Formula	Space group	Case	Functional	Result
triclinic Na2Ba2Sr5Si16	P1, #1	-	hybrid DFT (HSE06)	calculated band gap 1.3 eV
rhombohedral Ti3Ru4Sb2	R3m, #160	-	DFT (r2SCAN)	shear modulus 97 GPa; Young's modulus 251 GPa
HgNiSe2	P-3m1	-	r2SCAN+rVV10	formation energy -0.2 eV per atom
Au2(O2)F6	P-1	-	r2SCAN+rVV10	volume 14 Å³ per atom
triclinic InTiO	P1, #1	-	DFT (r2SCAN)	formation energy -1.8 eV per atom
orthorhombic Cr6Ga2GeCN2	Cmcm, #63	-	DFT (r2SCAN)	largest atomic moment 2.37 μB; magnetisation 0.00 T; size of the spin polarisation at Fermi level 0.00 %; lead of parallel spins over the best other order -136 meV per magnetic atom
rhombohedral HfTiMn4	R3m, #160	double counting: fixed, bands: pbesol, kelvin: 600	PBEsol+DMFT at 600 K with a fixed double counting, paramagnetic	paramagnet's gap by DMFT 0.0 eV; mass enhancement by DMFT 2.37; electronic heat capacity coefficient γ by DMFT, per formula unit 74.3 mJ/(mol K²); paramagnet's largest lasting local moment along one axis by DMFT 1.30 μB; largest instantaneous local moment along one axis by DMFT 2.44 μB
Bi2MoO5	Pca21	-	r2SCAN+rVV10	largest atomic moment 0.25 μB; magnetisation 0.00 T; size of the spin polarisation at Fermi level 0.00 %; lead of parallel spins over the best other order -26 meV per magnetic atom
wurtzite AlN	-	-	DFT (r2SCAN)	magnetic moment 0.0 μB per atom
SrAu4S3	P-1	-	DFT (r2SCAN)	volume 24 Å³ per atom
orthorhombic CuMnVSe4	I222, #23	-	r2SCAN+rVV10	formation energy -0.6 eV per atom
Mo3Mn	Fm-3m	-	DFT (r2SCAN)	largest atomic moment 3.04 μB; magnetisation 0.35 T; size of the spin polarisation at Fermi level 38 %; lead of parallel spins over the best other order 77 meV per magnetic atom